an As vacancy near the interface of Al2O3 on cation-terminated In0.5Ga0.5As(001), 4.9 Å into the In0.5Ga0.5As from interface 1, the upper cation-terminated (001) face of In0.5Ga0.5As against Al2O3, at a site bonded to 2 Ga + 2 In by HISS (remark: one site in one model; a metastable level in HSE06; not converged with the cell's size; the same calculation in HSE06 missed its lab check) => transition level above valence band of In0.5Ga0.5As (+3/+2) 0.20 eV